Simulation summary

Crystal, Space group, System, Method, Remark, Result
monoclinic Sb₂SSeTe, "P2₁/m, monoclinic", "(010) biaxial strain, ε∥ = +3%, ε⊥ = 0", MACE-MPA-0+D3(BJ) (machine-learned potential), -, lowest q = 0 optical phonon frequency ν_opt (minus sign if imaginary) 45.36 cm⁻¹
tetragonal ordered Mg₀.₅Zn₀.₅Te, "P4̄m2, tetragonal", biaxially strained by -1.5% in the (001) plane, r2SCAN+D4, -, lowest q = 0 optical phonon frequency ν_opt (minus sign if imaginary) 42.54 cm⁻¹; mean clamped-ion dielectric constant 6.241; directionally averaged long-wavelength refractive index 2.498; birefringence Δn (ne − no) -0.025
hexagonal intermetallic ZnGa₃, "P6̄m2, hexagonal", cell parameters taken from ZnAl₃, r2SCAN, -, lowest q = 0 optical phonon frequency ν_opt (minus sign if imaginary) -40.17 cm⁻¹
tetragonal intermetallic Nb₂Pt, "I4/mcm, tetragonal", "(001) biaxial strain, ε∥ = +1.6%, ε⊥ = 0", r2SCAN, -, lowest q = 0 optical phonon frequency ν_opt (minus sign if imaginary) 86.37 cm⁻¹
tetragonal CuIn₂AsSe₂, "I4̄m2, tetragonal", biaxially strained by +1.5% in the (001) plane, r2SCAN, doubtful, lowest q = 0 optical phonon frequency ν_opt (minus sign if imaginary) 46.46 cm⁻¹
rhombohedral magnesium titanium selenide MgTiSe₃, "R3̄, rhombohedral", -, PET-OMat-S (machine-learned potential), -, lowest q = 0 optical phonon frequency ν_opt (minus sign if imaginary) 67.19 cm⁻¹
tetragonal francium thallium tantalum oxide FrTl₂TaO₄, "I4̄2m, tetragonal", -, PET-MAD-S 1.6 (machine-learned potential), -, lowest q = 0 optical phonon frequency ν_opt (minus sign if imaginary) 39.20 cm⁻¹
CuAlSe2, P42/m, +1.5% biaxial strain in the (001) plane, MACE-MPA-0 (machine-learned potential), -, lowest q = 0 optical phonon frequency ν_opt (minus sign if imaginary) 12.35 cm⁻¹
CuScSi2O6, R32, -, SevenNet-0 (machine-learned potential), -, lowest q = 0 optical phonon frequency ν_opt (minus sign if imaginary) -145.6 cm⁻¹
Hg6ZnS2Se5, R3m, +2.25% shear strain between [0001] and [1-100], Stillinger-Weber (force field), -, lowest q = 0 optical phonon frequency ν_opt (minus sign if imaginary) 19.79 cm⁻¹
tetragonal zirconium telluride ZrTe, "P4/nmm, tetragonal", "(001) biaxial strain, ε∥ = +2.4%, ε⊥ = 0", optB88-vdW, doubtful, lowest q = 0 optical phonon frequency ν_opt (minus sign if imaginary) 36.75 cm⁻¹
orthorhombic gadolinium scandium oxide GdScO₃, "Pnma, orthorhombic", "ε = +3% along [100], all other strain components zero", SevenNet-l3i5 (machine-learned potential), -, lowest q = 0 optical phonon frequency ν_opt (minus sign if imaginary) 66.30 cm⁻¹